r2SCAN predicts that Ni2FeTe2 (P21/m) has a Bader partial charge averaged over Ni sites of 0.02 e, a Bader partial charge averaged over Fe sites of 0.46 e and a Bader partial charge averaged over Te sites of -0.25 e.

r2SCAN gives PdRhSr₃ (P2₁/c) a Bader partial charge averaged over Sr sites of 1.20 e, a Bader partial charge averaged over Rh sites of -1.86 e and a Bader partial charge averaged over Pd sites of -1.73 e.

r2SCAN gives Al₃Ho (R3̄m) an ε″ (interband, 0.5 eV) of 69, an ε″ (interband, 0.75 eV) of 47, an ε″ (interband, 1 eV) of 39, an ε″ (interband, 1.25 eV) of 32, an ε″ (interband, 1.5 eV) of 32 and an ε″ (interband, 2 eV) of 32.

r²SCAN+rVV10 gives Rb2Ce2MgSe6 (C2/m) an electric field gradient (EFG) V_zz at magnesium nuclei of -0.22 ×10²¹ V/m², a η_Q(Mg) of 0.35, an abs(C_Q) for Mg of 1.06 MHz and a highest NQR transition frequency for Mg of 0.310 MHz.

r²SCAN+rVV10 gives GaBeLiCl₄ (P2₁/m) an energy above hull (E_hull) of 94 meV atom⁻¹, an atomization energy per atom of 3.50 eV atom⁻¹ and a calculated density of 2.52 g/cc.

HSE06 predicts that C₆H₆CuIN₂O (P2₁/c) has a calculated direct band gap of 2.40 eV, a calculated E_g^SOC of 2.33 eV and a calculated minimum direct band gap with spin-orbit coupling of 2.33 eV.

r²SCAN+rVV10 predicts that Ni₃Ta₂Cs₃S₈ (C2) has a Bader partial charge averaged over Cs sites of 0.82 e, a Bader partial charge averaged over Ni sites of 0.49 e, a Bader partial charge averaged over Ta sites of 1.90 e and a Bader partial charge averaged over S sites of -0.97 e.

r2SCAN predicts that MnMo₃Nb₆ (P2₁/m) has a niobium 4d occupation number per atom of 4.2, an E_F-referenced center of mass of the occupied Nb 4d partial DOS of -2.01 eV, a molybdenum 4d occupation number per atom of 5.3, an E_F-referenced center of mass of the occupied Mo 4d partial DOS of -2.04 eV, a manganese 3d occupation number per atom of 5.6 and an E_F-referenced center of mass of the occupied Mn 3d partial DOS of -2.46 eV.

r²SCAN+rVV10 gives C14H10CdN6O6 (C2/c) a m*_DOS (electrons) of 10 m_e, an effective DOS N_c (T = 300 K) of 8.3e+20 per cm³, an energy difference between the first and second conduction bands of 0.00 eV, a valence-band hole effective mass of 36 m_e, a valence-band density-of-states effective mass of 18 m_e and a valence band effective density of states N_v at room temperature of 1.9e+21 per cm³.

r²SCAN+U gives bartelkeite (PbFeGe₃O₇(OH)₂·H₂O) a bulk modulus B_0 of 103 GPa.

r2SCAN gives Al₆ThY (P6̄m2) an electric field gradient (EFG) V_zz at yttrium nuclei of 0.99 ×10²¹ V/m², a η_Q(Y) of 0.00, an electric field gradient (EFG) V_zz at thorium nuclei of 4.94 ×10²¹ V/m², a η_Q(Th) of 0.00, an abs(C_Q) for Th of 371 MHz and a highest NQR transition frequency for Th of 111 MHz.

HSE06 predicts that CsSnH (P21/m) has a calculated direct band gap of 1.27 eV, a calculated E_g^SOC of 0.99 eV and a calculated minimum direct band gap with spin-orbit coupling of 1.21 eV.

HSE06 gives Np₂CeBa₃O₉ (P3̄m1) a calculated direct band gap of 2.33 eV.

r2SCAN predicts that Ta₁₀Ge₆C (P3̄1m) has a Bader partial charge averaged over Ta sites of 0.96 e, a Bader partial charge averaged over Ge sites of -1.27 e and a Bader partial charge averaged over C sites of -1.96 e.

r2SCAN gives RhLaSi (Pnma) an ε″ (interband, 0.5 eV) of 45, an ε″ (interband, 0.75 eV) of 41, an ε″ (interband, 1 eV) of 41, an ε″ (interband, 1.25 eV) of 26, an ε″ (interband, 1.5 eV) of 20 and an ε″ (interband, 2 eV) of 16.

r2SCAN predicts that Pb₅Sr₃Li₆ (Immm) has an average Bader volume per Li atom of 4.2 Å3, an average Bader volume per Sr atom of 22.5 Å3 and an average Bader volume per Pb atom of 54.2 Å3.

r²SCAN+U gives Co5RhO8 (R-3m) a heat of formation of -1.3 eV atom⁻¹.

r2SCAN predicts that CdCa₂SrF₈ (Pmmm) has a m_e*[100] of 0.62 m_e, an electron effective mass along [010] of 0.64 m_e and an electron m* (∥ c) of 0.80 m_e.

r2SCAN predicts that MgRh4 (I4/m) has an ε″ (interband, 3 eV) of 16 and an ε″ (interband, 5 eV) of 5.3.

r²SCAN+U shifted to the HSE06 gap gives TaFeMg₂O₆ (R3) a RI at 589 nm (polarization ⊥ c) of 2.10 and a refractive index n_c at 589 nm of 2.05.

r²SCAN+rVV10 shifted to the HSE06 gap predicts that montroydite (mercury monoxide) has a n_∞ of 2.33, an optical dielectric constant of 5.45, a n at 589 nm of 2.45, an optical anisotropy Δn in the long-wavelength limit of 0.348, a Δn(589 nm) of 0.361 and a photon energy at which the direct absorption coefficient reaches 1 μm⁻¹ of 2.93 eV. In experiments on it, the refractive index is 2.5 (montroydite, orthorhombic, at 589 nm, single value) and the size of the birefringence is 0.28 (montroydite, at 671 nm, greatest minus least index, Li light).

r2SCAN gives InZr₆Sc (P4/mmm) a shear modulus of 43.1 GPa, a Young's modulus of 111 GPa, a lateral contraction ratio ν of 0.29, a calculated density of 6.39 g/cc, a B of 90.0 GPa and a universal elastic anisotropy index of 0.70.

r²SCAN+rVV10 predicts that Sc₂TeS₂ (Immm) has a heat of formation of -1.9 eV atom⁻¹.

r2SCAN gives Ga₂Rh₂MgSr (P3̄m1) a perceptual lightness L* of 81, an a* coordinate in CIELAB color space of -1, a CIELAB yellow-blue coordinate b* of 10 and a CIELAB chroma C* of 10.